[GGA-PBE] NbScB2 (Pmn21): mean atomic volume = 12.2 Å3/atom
[HSE06@PBE] wurtzite zinc(II) sulfide(10-10) (P63mc), d_slab = 9.8 Å: ionization potential (IP) = 6.78 eV; vs measured: ZnS (phase not stated): ionisation energy 7.5 eV
[GGA-PBE] manganese monoxide (R-3m), neutral interstitial O (O_i), biaxially strained by +4.5% in the (0001) plane, cell of 32 atoms: maximum displacement of a host atom from its unrelaxed position = 0.725 Å
[GGA-PBEsol] PdNiSi2 (P21/m): wavenumber of the lowest-lying optical phonon at the Brillouin zone centre (negative if imaginary) = 128.0 cm⁻¹
[LDA (VWN)] ε-SnAg3(100) (Pmmn), d_slab = 9.8 Å (remark: doubtful: it includes the strain energy of another functional's geometry): E_surf = 0.93 J/m²
[r²SCAN] In3Pt2Mg (R3m): DOS within ~0.4 eV of EF = 0.359 states/eV per atom
[r²SCAN] VTiGe4 (F222), neutral missing Ti atom (Va_Ti), 36-atom host supercell, chemical potentials taken from the elemental phases: defect formation energy = 2.64 eV
[rSCAN] willemite-II Si3N4 (I-43d), neutral N vacancy, 28-atom cell, N-rich (remark: doubtful: it includes the strain energy of another functional's geometry): defect formation energy = 5.84 eV
[r²SCAN] Ni2Fe (I4/mmm) (remark: doubtful: it includes the strain energy of another functional's geometry): formation energy from the elements = -0.06 eV/atom
[HSE06@PBE] rock salt rubidium chloride(001), d_slab = 13.1 Å: ionization potential (IP) = 7.06 eV
[GGA-PBE] ZnCdSSe(11-20) (R3m), d_slab = 8.0 Å: CBM depth below vacuum = 3.93 eV
[PET-OMat-S+D3(BJ) (machine-learned potential)] In2ScN3 (Cmc21): G_VRH = 47.79 GPa, Young's modulus E in the Hill approximation = 127.8 GPa, Hill-averaged Poisson ratio = 0.337, speed of sound (longitudinal, polycrystalline) = 5.808 km s⁻¹, polycrystalline transverse sound velocity = 2.884 km s⁻¹, elastic Debye temperature θD = 388.6 K
[DFT-LDA] fluorite-type barium dichloride(111), d_slab = 12.8 Å: ionization potential (IP) = 7.27 eV
[PW91] In2PSb (R3m), Cd atom occupying an In lattice site (CdIn) (next to 1 P and 3 Sb), sublattice concentration 1/14: DOS within ~0.4 eV of EF = 0.133 states/eV per atom
[rVV10+SOC] NbTaN2 (P-6m2): DOS within ~0.4 eV of EF = 0.087 states/eV per atom
[GGA-PBE] titanium orthosilicate(100) (Cmmm), d_slab = 9.4 Å: CBM depth below vacuum = 6.76 eV
[GGA-PBE] gaspéite (nickel(II) carbonate) (remark: not the ground state): calculated electronic band gap = 1.02 eV
[MACE-MPA-0 (machine-learned potential)] WGeSi (Cm): wavenumber of the lowest-lying optical phonon at the Brillouin zone centre (negative if imaginary) = 116.2 cm⁻¹
[DFT-LDA] Ni2PtFe3(100) (Cmmm), d_slab = 3.7 Å: DOS within ~0.2 eV of EF = 1.052 states/eV per atom, spin polarization near EF = -54.86 %, largest atomic spin magnetic moment = 3.038 Bohr magnetons
[GGA-PBE] Al9NiFeBa (P-6m2): DOS within ~0.4 eV of EF = 0.272 states/eV per atom
[GGA-PBE] B2 AlIr(110) (Pm-3m), d_slab = 10.6 Å: E_vac − EF = 4.90 eV
[PW91] NiCoSi2(001) (P21), d_slab = 4.4 Å (remark: doubtful: it includes the strain energy of another functional's geometry): E_surf = 1.40 J/m²
[r²SCAN] Ni (Fm-3m), Cu substituting for Ni, 1 in 27 (remark: doubtful: it includes the strain energy of another functional's geometry): energy of substitution = 0.26 eV
[PET-OMAD-S (machine-learned potential)] lanthanum diantimonide(110) (Cmce), d_slab = 4.5 Å: E_surf = 0.51 J/m²